{"compound": "free-standing (210) slab of antipolar orthorhombic (Pbca) Hf0.5Zr0.5O2 with 3 cation layers", "system": "pristine surface, alternating planes of hafnium and zirconium, indexed using lattice parameters 10.0, 5.2 and 5.1 Å", "method": "one-shot HSE06 on r²SCAN+rVV10 orbitals and geometries", "remark": "not checked against measurements; it may have no barrier to the lower form; only metastable; the k-mesh can miss a band edge", "bulk-referenced electron affinity (average of the two surfaces) [eV]": 1.12}
{"compound": "gas-phase dissociative ionization e⁻ + HfEtCl → HfEt + Cl⁺ + 2 e⁻", "method": "ωB97M-V//ωB97X-D3(BJ)", "remark": "not checked against measurements; the spin-orbit correction may lower a closed shell slightly too much", "thermochemical threshold at 0 K [eV]": 18.26}
{"compound": "bare Ru(0001)", "system": "tetrakis(dimethylamido)hafnium adsorbed on a full inhibitor layer of trichloro(propyl)silane (bound by Si(nPr)Cl3 → SiC3H7Cl* + 2 Cl*; 1.3 per nm²), 1.57 nm² cell, gas at 10 Pa", "method": "transition-state theory on optB88-vdW//r²SCAN+rVV10", "remark": "not checked against measurements; the inhibitors move aside, over an unknown barrier; with estimated vibrations", "log10 θ_mol,eq (fractional, non-reactive) at 250 °C": -3.2}
{"compound": "baddeleyite (zirconium(IV) oxide)", "system": "C replacing O, charge +3, spin 1/2, on the O site with 3 Zr at a mean 2.09 Å, about C1 symmetry, nucleus: Zr with 6 O at 2.06 to 2.21 Å and 1 C at 2.33 Å, 2.33 Å from the atom with the most spin", "method": "r²SCAN on HSE06 geometries", "remark": "the isotropic part is numerically unsure by about 3 MHz; the isotropic part lacks core polarization; in a test radical the isotropic part was over 25% off the all-electron value", "⁹¹Zr isotropic hyperfine coupling constant [MHz]": -4.06}
{"compound": "Al on Si's site in a stack of amorphous SiO2 between TaN(001) electrodes with 4.0 more O per nm²", "system": "2.4 Å from the electrode's outer plane at interface 1, at a site bonded to 4 O, 8.0×10¹³ per cm²", "method": "HSE06 hybrid DFT", "remark": "one site in one model; the defect moves or rebonds away from this site; includes another atom's leaving its site; only its sign was checked against measurements", "ΔSBH for electrons (positive = increase in effective work function) [eV]": 0.39}
{"compound": "zircon-type hafnium(IV) silicate", "system": "Al replacing Si, spin-1 center in the +1 charge state, symmetry close to C2", "method": "PBEsol on HSE06 geometries", "remark": "a lower, rearranged state exists; not a gapped ground state in this method", "net spin magnetization summed over all Al sites [electrons]": -0.01, "net spin magnetization summed over all Hf sites [electrons]": -0.04, "net spin magnetization summed over all O sites [electrons]": 2.06, "net spin magnetization summed over all Si sites [electrons]": -0.01}
{"compound": "beta-trisilicon tetranitride", "space_group": "P63/m", "system": "B replacing Si next to B replacing Si, charge -1, spin 1/2, about Cs symmetry, nucleus: B with 4 N at 1.59 to 1.71 Å, part of the defect, 1.71 Å from the atom with the most spin", "method": "HSE06 hybrid DFT", "remark": "in a test radical the isotropic part was over 25% off the all-electron value", "smallest-magnitude ¹¹B A-tensor principal component [MHz]": -14.3, "middle ¹¹B hyperfine tensor eigenvalue (ordered by magnitude) [MHz]": -19.6, "¹¹B hyperfine tensor eigenvalue of largest magnitude [MHz]": -20.6, "core polarisation term of the ¹¹B isotropic HFCC [MHz]": 1.91}
{"compound": "hydrogen-occupied oxygen vacancy (one H) in a-In-Ga-Zn-O, metal atomic ratio In:Ga:Zn = 1:1:4", "system": "3 sites averaged, local shell Ga1Zn2", "method": "HSE06 hybrid DFT", "remark": "a learned potential made the glass; not checked against measurements; in r2SCAN it would probably ionise first at some sites", "lowest saddle-point energy relative to the metal-bound H state for a single hop to a hydroxyl, q = +1 [eV]": 1.28}